Simulation summary

1. gaseous MoCl3(NMe2)⁺, doublet, cation of: trichloro(dimethylamido)molybdenum: ωB97X-D3(BJ) widest Cl–Mo–N angle 112 °
2. gaseous MoCl5(NHMe2)⁺, singlet, cation of: pentachloro(dimethylamine)molybdenum: ωB97X-D3(BJ) (remark: a ground state's spin is unsure) widest Cl–Mo–N angle 174 °
3. gaseous MoCl3(NEt2), name: trichloro(diethylamido)molybdenum: ωB97X-D3(BJ) widest Cl–Mo–N angle 114 °
4. gaseous MoCl4(NCMe), name: (acetonitrile)tetrachloromolybdenum: ωB97X-D3(BJ) widest Cl–Mo–N angle 180 °
5. gaseous MoCl4(NEtMe)⁺, singlet, cation of: tetrachloro(ethylmethylamido)molybdenum: ωB97X-D3(BJ) (remark: the ion is at best metastable) widest Cl–Mo–N angle 119 °